Calculated properties

## TiWRh₂ intermetallic (space group P4/mmm, no. 123), (1 1 0) surface plane, 9.8 Å film
r2SCAN results
remark: doubtful: it includes the strain energy of another functional's geometry
surface energy: 2.66 J/m2

## Al₂CoCu intermetallic (space group P4/mmm, no. 123), (1 1 0) surface plane, 6.0 Å film
PBEsol results
surface energy: 1.80 J/m2

## RuCoNi (space group P3m1), (11-20) surface, 6.4 Å film
PBEsol results
surface energy: 2.77 J/m2

## V₂B₃ (vanadium boride) (space group Cmcm, no. 63), (0 0 1) surface plane, 10.4 Å film
PBE results
surface energy: 3.65 J/m2

## rock-salt ZrC(1 1 0) slab (space group Fm-3m, no. 225), 6.6 Å film
PW91 results
remark: doubtful: it includes the strain energy of another functional's geometry
surface energy: 3.25 J/m2
experiment: ZrC (Fm-3m): mean surface energy 0.9 J/m²

## Pt3Ge (space group C2/m), (010) surface, 11.7 Å film
PBEsol results
surface energy: 2.06 J/m2

## RuIrGeSi(1 1 0) slab (space group P4mm, no. 99), 10.3 Å film
PBEsol results
surface energy: 1.40 J/m2

## C54 TiSi₂(0 1 0) slab, 4.1 Å film
PBEsol results
remark: doubtful: it includes the strain energy of another functional's geometry
surface energy: 2.17 J/m2

## MoP (molybdenum phosphide) (space group P6₃/mmc, no. 194), (10-10) surface plane, 5.5 Å film
PBEsol results
surface energy: 1.81 J/m2

## orthorhombic NiGe(0 0 1) slab (space group Pnma, no. 62), 11.7 Å film
LDA results
remark: doubtful: it includes the strain energy of another functional's geometry
surface energy: 1.88 J/m2

## tetragonal AgGaS₂(1 1 0) slab, 8.2 Å film
MACE-MPA-0 (machine-learned potential) results
surface energy: 0.35 J/m2

## InGaAsP(0 1 0) slab (space group Pmc2₁, no. 26), 21.5 Å film
PBE results
surface energy: 0.47 J/m2